Calculated properties

Task: estimate the r²SCAN result for BeB2CN4 (I-4).
Answer: formation energy per atom -0.85 eV atom⁻¹

Task: estimate the r²SCAN result for GdCd3 (P63/mmc).
Answer: formation energy per atom -0.30 eV atom⁻¹

Q: What does GGA-PBE give for Ni8P (I4/mmm)?
A: The formation energy per atom is -0.12 eV atom⁻¹.

Task: estimate the r²SCAN result for Na6CuPd2O6 (Cmmm).
Answer: formation energy per atom -1.16 eV atom⁻¹

Q: What does r²SCAN give for CaRh3B2 (P6/mmm)?
A: The formation energy per atom is -0.69 eV atom⁻¹.

Q: What does r2SCAN+U give for spinel CdIn2O4?
A: The formation energy per atom is -1.78 eV atom⁻¹.

Q: What does GGA-PBE give for Cs2KRhBr6 (P21/c)?
A: The formation energy per atom is -1.25 eV atom⁻¹.

Q: What does HSE give for GaAl2N3 (Cm)?
A: The formation energy per atom is -1.19 eV atom⁻¹.

Q: What does r²SCAN give for Eu2TiO5 (P21/m)?
A: The formation energy per atom is -3.29 eV atom⁻¹.

Task: estimate the r2SCAN+U result for RbCo2F6 (F-43m).
Answer: formation energy per atom -2.42 eV atom⁻¹

Q: What does r2SCAN+rVV10 give for Gd3O4Br (P4/mmm)?
A: The formation energy per atom is -3.46 eV atom⁻¹.

In the lab, Mn2SiO4 (Pnma) shows a formation enthalpy of -1730.5 kJ/mol, or -2.5622 eV/atom (298 K).
Q: What does HSE give for alpha-Mn2SiO4?
A: The formation energy per atom is -2.40 eV atom⁻¹.